Calculated properties

According to GGA-PBEsol, GaAlO3 (Cc, monoclinic) has an a of 9.849 Å, a lattice constant b of 5.614 Å and a cell length c of 5.010 Å. According to GGA-PBEsol, a neutral F interstitial in LaAgF4 (R-3m) (24-atom cell) has a computed E_LUMO − E_HOMO of 0.027 eV. According to GGA-PBE, α-titanium has a density of electronic states g(E) within roughly 0.2 eV on either side of the Fermi level of 1.093 states/eV per atom and an avg. Fermi velocity vF of 2.715 10⁵ m/s. According to GGA-PBEsol, a v_C⁰ center (next to 3 Hf and 1 Si) in HfSiC2 (Cmc21, orthorhombic) (biaxially strained by +1.5% in the (10-10) plane (ordered-cell indices), supercell of 32 atoms, chemical potentials of the pure elements) has an E_form of 1.2 eV. According to HSE06@PBE, Bi2Sb2S3Te3 (Cm, monoclinic) has a computed energy band gap of 0.6 eV. At the PBE+D3(BJ) level, an As_S center (next to 2 Hf and 1 Ti) in HfTi2ZrS8 (P2/m, monoclinic) (dopant: As, 6.25%) shows an a of 6.047 Å, a lattice constant b of 3.491 Å, a cell length c of 11.19 Å, an average distance from the dopant site to its 3 nearest neighbors of 2.651 Å and a volumetric strain based on volume per atom of -1.095 %. According to PBE+D3(BJ), a freestanding sheet of WMo2S6 (Cm, monoclinic) (2 monolayers) (remark: doubtful) has a conduction band minimum below the vacuum level of 4.1 eV. At the LDA level, GaAl4P5 (Cm, monoclinic) shows a computed energy band gap of 1.5 eV. At the GGA-PBEsol level, a Cd_Bi center (site 2 of 2) in a sheet of GeBi2Te4 (1/8 substitution) (remark: doubtful) shows an E_vac − EF of 5.0 eV. According to RPBE, HfTiTa4Nb2C8 (P-1) has a computed energy band gap of 0.0 eV. According to GGA-PBEsol, a (1 0 0)-oriented WRuO4 surface (Cmmm, orthorhombic) (10.1-Å-thick slab) has an E_vac − EF of 5.6 eV. At the vdW-DF level, LaY3Se4 (Pm-3m, cubic) shows a volume per atom of 27 Å^3/atom. According to GGA-PBEsol, a neutral In vacancy in InAs (P3m1) (36-atom cell) has a mean outward NN displacement Δr around the defect of -0.335 Å and a displacement d_max of the most displaced host atom of 0.435 Å. According to HSEsol, the (11-20) surface of GaAlSb2 (R3m) (4.3 Å film) has a conduction band minimum below the vacuum level of 3.6 eV. At the WC level, Sr2TiVO6 (P4/mmm) (remark: doubtful: the smearing may have much effect on the result) shows a magnetic moment per atom of 0.1 μB per atom. At the TPSS level, a (11-20)-oriented Mg2PCl surface (P3m1, trigonal) (9.9-Å-thick slab) shows a computed energy band gap of 1.7 eV.